DFT results

compound & symmetry & case & functional & remark & electron effective mass m* [m₀] \\
\hline
Mg6S5Se & C2/m & - & DFT-LDA & doubtful & 0.32 \\
ordered Hg0.2Zn0.8Te & I-4m2 & - & DFT (PBEsol) & - & 0.06 \\
ordered KI0.25Cl0.75 & Pm-3m & - & r2SCAN meta-GGA & - & 0.42 \\
HgSe & Pnma & two-dimensional (2D) nanosheet, 1 layer thick & rev-vdW-DF2 & - & 0.36 \\
CdPSe2S & C2/m & sheet, 2 layers & TM & - & 0.20 \\
Zn5MgSTe2Se3 & Pm & - & DFT (PBEsol) & - & 0.12 \\
InScZn2K2Cl12 & C2 & - & r2SCAN meta-GGA & doubtful: two programs disagree under PBEsol & 5.65 \\
MnMgRbCl6 & C2 & - & r2SCAN+rVV10 & doubtful & 4.75 \\
SnIn2SrO6 & R-3 & - & DFT (PBEsol) & - & 0.32 \\
AuCs5O2Te & P4/mmm & - & rMS-RPBEl & doubtful & 1.07 \\
ordered ReSe0.5Te1.5 & P-1 & two-dimensional (2D) nanosheet, 2-layer-thick film & r2SCAN+D3(BJ) & - & 1.21 \\
HfTeSe4 & P2/m & two-dimensional (2D) nanosheet, 3-layer-thick film & vdW-DF2 & - & 0.16 \\
AuRb3I2 & I4/mmm & - & WC & - & 0.54 \\
ScNaAsPO7 & P1 & - & HSE06 hybrid DFT & - & 0.67 \\
MgTeMoO6 & P21212 & two-dimensional (2D) nanosheet, 2-layer-thick film & optB88-vdW & - & 1.18 \\
Tl2O2ClBr & Pmm2 & - & r2SCAN+D3(BJ) & - & 0.24 \\
SnCd2Se3S & Cm & - & r2SCAN meta-GGA & - & 0.19 \\
Ge3C5 & Cm & - & AM05 & doubtful & 0.44 \\
ZnCdSnGeAs4 & P1 & - & r2SCAN meta-GGA & doubtful: the gap is so narrow that the bands may be inverted & 0.02 \\
BiSeBr & P3m1 & two-dimensional (2D) nanosheet, 2-layer-thick film & DFT-LDA & - & 0.26 \\
CdBeSi2P4 & I-4 & - & DFT-LDA & - & 0.33 \\
KLi2Sb & Pmmn & - & HSE06 hybrid DFT & - & 0.27 \\
K2HF & R-3m & - & DFT-LDA & - & 0.54 \\
ordered Mg0.6Hg0.4Se & I-4m2 & - & BLYP+D3(BJ) & - & 0.12 \\